1. Cu(111) on BeO(10−10) (wurtzite structure): r2SCAN+rVV10 (remark: this method failed a lab check: a work of adhesion's change between two substrates) work of separation 0.68 J/m², work of adhesion (at most twice the metal's surface energy) 0.68 J/m², contact angle 129 degrees
2. Ru (0001) on top of MoO3 (100): r2SCAN+rVV10 (remark: this method failed a lab check: a work of adhesion's change between two substrates) work of separation 1.31 J/m², work of adhesion (at most twice the metal's surface energy) 1.31 J/m², contact angle 126 degrees
3. Ta (110) on top of NaF (001): r2SCAN+rVV10 (remark: this method failed a lab check: a work of adhesion's change between two substrates) work of separation 0.42 J/m², work of adhesion (at most twice the metal's surface energy) 0.42 J/m², contact angle 148 degrees
4. cubic LaZn (111)/ε-Ni3N (0001) junction: r2SCAN+rVV10 work of separation 3.44 J/m², shortest distance across 2.10 Å, contact potential -3.13 eV